With r²SCAN ΔSCF on r²SCAN+rVV10 geometries, we obtain for a surface Ga atom (bonded to 3 O, and to Cl of the adsorbate; 0.1 Å below the adsorbate-free surface's top heavy atom; one of 2 alike) beside reacted MoO2Cl2 (split into ClMoO2 (on Ga and O) and Cl (on Ga)) on bare β-Ga2O3(010) (coverage 0.73 per nm²) (remark: its lab check passed, but had no case like this; the surface is metastable, as it has a lower form; its calibration, in a metal, may not carry over; other products may be lower) a Ga 2p3/2 core ionization energy (relative to the vacuum level of the surface with no adsorbate, calibrated using one experimental peak) of 1123.75 eV.
Calculations on a surface Ga atom (bonded to 3 As, and to N of the adsorbate; 0.4 Å below the adsorbate-free surface's top heavy atom) beside intact adsorbed HNMe2 on clean (110) surface of GaAs (at a coverage of 0.74/nm²) with PBEsol ΔSCF on r²SCAN+rVV10 geometries (remark: its lab check passed, but had no case like this; its calibration, in a metal, may not carry over) yield a Ga 2p3/2 core ionization energy (relative to the vacuum level of the surface with no adsorbate, calibrated using one experimental peak) of 1121.71 eV.
With r²SCAN ΔSCF on r²SCAN+rVV10 geometries, we obtain for a surface Ga atom (bonded to 3 N, and to O of the adsorbate; level with the adsorbate-free surface's top heavy atom) beside intact adsorbed O2 on clean (10-10) surface of GaN (at a coverage of 1.01/nm²) (remark: its lab check passed, but had no case like this; its calibration, in a metal, may not carry over) a Ga 2p3/2 core ionization energy (relative to the vacuum level of the surface with no adsorbate, calibrated using one experimental peak) of 1122.04 eV.
With HSE06 ΔSCF on r²SCAN+rVV10 geometries, we obtain for a surface Ga atom (bonded to 3 As, and to F of the adsorbate; 0.5 Å below the adsorbate-free surface's top heavy atom) beside reacted SF6 (split into F3S (with no bond to the surface), F (on In), F (on As) and F (on Ga)) on bare In0.5Ga0.5As(110) (coverage 0.69 per nm²) (remark: its lab check passed, but had no case like this; the alloy is an ordered stand-in; its calibration, in a metal, may not carry over; other products may be lower) a Ga 2p3/2 core ionization energy (relative to the vacuum level of the surface with no adsorbate, calibrated using one experimental peak) of 1121.94 eV.